DFT results

Q: What does MACE-MPA-0 (machine-learned potential) give for SiGe3N4O2 in P1?
A: The bulk elastic modulus is 95 GPa.

Task: estimate the GGA-PBEsol result for the Hf<sub>2</sub>CN(110) surface in #123 (9.1 Å thick film).
Answer: γ<sub>surf</sub> 1.75 J m⁻²

Q: What does r²SCAN give for WGe2 in I4/mmm?
A: The DOS near E<sub>F</sub> (about ±0.4 eV) is 0.225 states/eV per atom.

Q: What does PET-MAD-S 1.6 (machine-learned potential) give for In<sub>3</sub>GaAs<sub>2</sub>Sb<sub>2</sub> in #25?
A: The formation energy is -0.28 eV per atom.

Q: What does PBE+D3(BJ) give for a neutral S-site vacancy (V<sub>S</sub>) (next to 6 Mg) in Mg<sub>4</sub>ZnS<sub>5</sub> in #12 (30-site supercell, all Δμ = 0 relative to the elemental phases) (remark: doubtful: it includes the strain energy of another functional's geometry)?
A: The E<sub>form</sub> is 4.78 eV.

Q: What does GGA-PBEsol give for the α-Ti(10-10) surface in #194 (5.0 Å thick film)?
A: The vacuum work function is 4.06 eV.
When Ti (P63/mmc) is measured, the work function is 4.33 eV (approximate).

Task: estimate the r²SCAN result for the ZrHfN<sub>2</sub>(110) surface in #123 (11.3 Å thick film).
Answer: DOS near E<sub>F</sub> (about ±0.2 eV) 0.304 states/eV per atom

Q: What does revPBE give for P substituting for O (site 1 of 8) in SiO2 in P1 (1 in 16) (remark: doubtful: it includes the strain energy of another functional's geometry)?
A: The ΔE<sub>sub</sub> is 5.05 eV.

Q: What does rSCAN give for an ultrathin sheet of Pb<sub>2</sub>Sn<sub>2</sub>SO<sub>3</sub>?
A: The E<sub>vac</sub> − E<sub>CBM</sub> is 2.53 eV.

Task: estimate the r²SCAN result for SnGeSi<sub>4</sub>O<sub>12</sub> in #5.
Answer: effective mass of electrons 0.65 mₑ

Q: What does PBE+D3(BJ) give for neutral antisite Ga on the In sublattice (Ga<sub>In</sub>) (site 1 of 2) in In<sub>2</sub>Ga<sub>2</sub>AlAs<sub>5</sub> in #160 (40-site supercell, all Δμ = 0 relative to the elemental phases) (remark: doubtful: it includes the strain energy of another functional's geometry)?
A: The E<sub>form</sub> is -0.46 eV.

Q: What does GGA-PBEsol give for the Ru<sub>2</sub>Pt<sub>2</sub>NiAl<sub>5</sub>(110) surface in #99 (8.7 Å thick film)?
A: The DOS near E<sub>F</sub> (about ±0.2 eV) is 0.479 states/eV per atom.

Q: What does PET-OMAD-S (machine-learned potential) give for substitutional Si on the As site (Si<sub>As</sub>) in TaNbAsP in #44 (site fraction 1/9)?
A: The ΔE<sub>sub</sub> is 0.53 eV.

Q: What does PET-OMat-S (machine-learned potential) give for Hf<sub>2</sub>Zr<sub>2</sub>C<sub>3</sub>N in #166?
A: The G<sub>VRH</sub> is 166.2 GPa, the E<sub>VRH</sub> is 401.9 GPa, the c<sub>11</sub> is 450.9 GPa, the c<sub>12</sub> is 119.2 GPa, the c<sub>13</sub> is 123.7 GPa and the c<sub>33</sub> is 439.1 GPa.

Task: estimate the PET-MAD-S 1.6 (machine-learned potential) result for the In<sub>3</sub>Al<sub>2</sub>As<sub>5</sub>(11-20) surface in #160 (6.3 Å thick film).
Answer: γ<sub>surf</sub> 0.68 J m⁻²

Task: estimate the GGA-PBE result for the ZrTiO<sub>4</sub>(100) surface in #119 (7.8 Å thick film).
Answer: γ<sub>surf</sub> 0.58 J m⁻²